KAsSe2 in Cc, Cl dopant on a Se site (site 2 of 4), 1 of 16 replaced | HSE06 hybrid DFT | calculated electronic gap between occupied and empty levels 1.048 eV | total spin moment m_s of the cell 1 Bohr magnetons | largest on-site spin moment 0.250 Bohr magnetons
ordered In0.75Ga0.25As0.625Sb0.375 in Cm, Sn dopant on a Sb site (site 2 of 3), 1 of 6 replaced | DFT-LDA | calculated electronic gap between occupied and empty levels 0.000 eV
c-BN, Mn dopant on a B site, 1 of 27 replaced | HSE06 hybrid DFT | calculated electronic gap between occupied and empty levels 0.192 eV | total spin moment m_s of the cell 4 Bohr magnetons
MnBiAsO5 in P-1, Cr substituting for Mn, 1 in 4 | HISS | calculated electronic gap between occupied and empty levels 3.462 eV | total spin moment m_s of the cell 1 Bohr magnetons | largest on-site spin moment 4.421 Bohr magnetons
Y6PdNi in Pmc21 | HSE06 hybrid DFT | calculated electronic gap between occupied and empty levels 0.000 eV
Sn2Ge4SeTe5 in Pm | DFT-LDA | calculated electronic gap between occupied and empty levels 0.000 eV
Mg3Zn3S4Se2 in Cm, Sb substituting for Se (next to 2 Mg and 2 Zn), 1 in 6 | r2SCAN+D3(BJ) | calculated electronic gap between occupied and empty levels 0.796 eV
ordered Mg0.5Cd0.5Se in P-4m2, Bi dopant on a Se site, 1 of 16 replaced | DD-RSH-CAM | calculated electronic gap between occupied and empty levels 1.398 eV | total spin moment m_s of the cell 1 Bohr magnetons | largest on-site spin moment 0.321 Bohr magnetons
WO3 in P63cm, Se dopant on an O site (next to 1 W), 1 of 18 replaced | r2SCAN meta-GGA | calculated electronic gap between occupied and empty levels 0.874 eV
In2AlAsSb2 in I-4m2 | vdW-DF-C09 | calculated electronic gap between occupied and empty levels 0.087 eV
M-type LuTaO4 in C2/c, Co dopant on a Ta site, 1 of 4 replaced | DFT (PBEsol) | calculated electronic gap between occupied and empty levels 0.034 eV
Pb2Bi2S3Po2 in P-3m1, neutral Pb-on-S antisite (next to 3 Bi and 3 Pb), 36-atom cell | rVV10 (remark: doubtful: the moment doesn't fit the electron count, so bands are partly filled on this k-mesh) | calculated electronic gap between occupied and empty levels 0.000 eV
ordered Hf0.75Zr0.25Se1.25Te0.75 in P1, Nb dopant on a Hf site (next to 4 Se and 2 Te), 1 of 6 replaced | DFT-LDA | calculated electronic gap between occupied and empty levels 0.000 eV
Ga6Ge5 in R-3c, neutral Ge vacancy (6-fold site), 44-atom cell | DFT (PBEsol) | calculated electronic gap between occupied and empty levels 0.000 eV
In8P4As3Sb in Cm, neutral In vacancy (site 6 of 8), 32-atom cell | DFT-LDA | calculated electronic gap between occupied and empty levels 0.000 eV
Cu2HgSiS2Te2 in C2, Ag dopant on a Cu site, 1 of 8 replaced | DFT (PBEsol) | calculated electronic gap between occupied and empty levels 0.141 eV
MgNi2O5 in C2221 | DFT-LDA | calculated electronic gap between occupied and empty levels 0.056 eV
ordered In0.25Ga0.75N in Pmm2, neutral Ga vacancy (site 1 of 2), cell size N_atoms = 32 | GW (G0W0@r2SCAN) | calculated electronic gap between occupied and empty levels 0.686 eV
In5AlAs2Sb4 in P1, P dopant on a Sb site (site 2 of 4), 1 of 12 replaced | TM | calculated electronic gap between occupied and empty levels 0.000 eV
ordered GaSe0.75S0.25 in Pmn21, neutral Ga vacancy (site 4 of 4), cell size N_atoms = 32 | r2SCAN+D3(BJ) | calculated electronic gap between occupied and empty levels 0.000 eV
NaAgIn2Te4 in I-4, neutral Ag on the In site (site 2 of 2), cell size N_atoms = 32 | DSH | calculated electronic gap between occupied and empty levels 0.000 eV
ordered BaSe1.5S0.5 in P1, Bi dopant on a Se site (site 2 of 3), 1 of 18 replaced | DFT-LDA | calculated electronic gap between occupied and empty levels 0.000 eV
LiSc2NbN4 in Fmm2, neutral Li vacancy, cell size N_atoms = 32 | HISS | calculated electronic gap between occupied and empty levels 0.809 eV | largest on-site spin moment 0.461 Bohr magnetons
In4Al2NP5 in Pm, Sn substituting for P (site 4 of 5), 1 in 10 | HSE06 hybrid DFT | calculated electronic gap between occupied and empty levels 0.000 eV
scheelite-type SrMoO4 in I41/a, Cd dopant on a Mo site, 1 of 4 replaced | HSE06 hybrid DFT | calculated electronic gap between occupied and empty levels 3.099 eV | total spin moment m_s of the cell 4 Bohr magnetons | largest on-site spin moment 0.739 Bohr magnetons
1T-SnSe2, vanadium dopant on a Sn site, V doping level: 25% | r2SCAN+rVV10 (remark: doubtful: the moment doesn't fit the electron count, so bands are partly filled on this k-mesh) | calculated electronic gap between occupied and empty levels 0.000 eV
Ga4SnSb2Te in I-42m | optB88-vdW | calculated electronic gap between occupied and empty levels 0.040 eV
InGa6P3Sb4 in Cm, neutral P-on-Ga antisite (site 3 of 6), 42-atom cell | r2SCAN meta-GGA (remark: doubtful: the moment doesn't fit the electron count, so bands are partly filled on this k-mesh) | calculated electronic gap between occupied and empty levels 0.000 eV
AgBiOSe in P4/nmm, neutral Se vacancy, 32-atom cell | WC | calculated electronic gap between occupied and empty levels 0.198 eV
BaAgBi in P63/mmc, Sb substituting for Bi, 1 in 8 | HSE06 hybrid DFT | calculated electronic gap between occupied and empty levels 0.076 eV
ordered Sn0.0625Ge0.75Si0.1875 in P3m1, neutral Sn on the Ge site (site 3 of 12), cell size N_atoms = 64 | HSEsol | calculated electronic gap between occupied and empty levels 0.072 eV
Si in C2/m, neutral single vacancy (site 2 of 3), cell size N_atoms = 54 | AM05 (remark: doubtful: the moment doesn't fit the electron count, so bands are partly filled on this k-mesh) | calculated electronic gap between occupied and empty levels 0.000 eV